DFT-LDA predicts that anatase TiO2 with 2 P for Ti and 2 N for O in 8 formula units (lowest arrangement found, stress-free, space group P21, the ideal anatase cell's axes a ≤ b) (remark: not checked against measurements) has a cell parameter a of 3.689 Å, a lattice constant b of 3.689 Å, a c-axis lattice constant of 9.786 Å, a formula unit volume Vfu of 33.11 Å³ and a maximum deviation of the cell angles from 90° of 4.1 degrees.
PBEsol on rescaled r2SCAN geometries gives a suspended 0.63 nm diameter [110]-oriented nanowire of iridium (space group Fm3̄m, No. 225) (6-atom repeat unit) (remark: this method missed its lab check on elements' work functions; the relaxation wasn't fully converged) a work function of 5.28 eV.
r2SCAN meta-GGA predicts that Rh on Si's site paired with one Si vacancy in Rh2Si (space group Pnma) (remark: not checked against measurements; a lower path may exist) has a ΔVm (c axis) of 8.1 Å³, a ν* (Vineyard), ∥ c of 6.6 THz and a magnitude of the imaginary frequency at the saddle point along c of 5.7 THz.
r2SCAN+rVV10 gives the etch step (*N)2Si(OH)2 + H2O(g) → (*N)Si(OH)3 + *NH (H2O breaking the Si-N back bond; once the site has reacted with 1 H2O) on non-crystalline Si₃N₄ with surface concentrations [NH₂] = 4.3 nm⁻² and [NH] = 4.3 nm⁻² (central Si with r(Si–O) = 1.63, 1.66 Å and r(Si–N) = 1.75, 1.79 Å before reaction, scissile bond 1.75 Å, A_cell = 1.16 nm²) (remark: not checked against measurements; its edge-sharing tetrahedra may be unusually reactive; one patch of a glass that a learned potential made; one site of one small amorphous model; the surface is metastable, as it has a lower form) a reaction energy ΔEr (product relative to isolated reactants) of 0.05 eV.
rev-vdW-DF2 gives a 5-layer stack of WSe2 in AbA BcB AbA CaC AcA stacking (sites lettered from the bottom, anions in capitals) (remark: not checked against measurements) an interlayer spacing between layers 1 and 2 from the bottom (nearest atomic planes) of 3.185 Å, an interlayer spacing between layers 2 and 3 from the bottom (nearest atomic planes) of 3.185 Å, an interlayer spacing between layers 3 and 4 from the bottom (nearest atomic planes) of 3.186 Å and an interlayer spacing between layers 4 and 5 from the bottom (nearest atomic planes) of 3.177 Å.
r2SCAN+rVV10 gives Hf(NEt2)4 adsorbed on bare TiN(100) (coverage 0.56 × 10¹⁴ cm⁻², molecular state) (remark: this method missed its lab check) an electronic adsorption energy ΔE_ads, exothermic negative of -1.77 eV.
r2SCAN meta-GGA predicts that Si (Fd-3m) with Sb on 3.12% of the Si sites (1.5×10²¹ cm⁻³) (periodic array of neutral dopants, at the undoped r2SCAN lattice, no spin-orbit coupling) (remark: not checked against measurements) has a Fermi level relative to the conduction band minimum of 0.359 eV.
r2SCAN+rVV10 gives an unsupported (110) nanosheet comprising 6 cationic layers of t-ZrO₂ (P42/nmc) (symmetry-constrained bare slab at +3% biaxial strain, indexed to a 3.6 × 3.6 × 5.2 Å cell) (remark: not checked against measurements) a σ11 for bulk material strained to match the film (axis 1 along the 5.24 Å in-plane cell edge, tension positive) of 12.71 GPa, an in-plane stress σ orthogonal to the 5.24 Å cell vector (bulk reference at the same strain, + tensile, − compressive) of 8.14 GPa and a magnitude of the in-plane shearing stress parallel to the cell's 5.24 Å side in a bulk crystal under identical strain of 0.01 GPa.